First-principles data

DFT-r2SCAN predicts that CdBiTeI₃ in P3m1 has a formation energy with respect to competing phases of 3 meV per atom.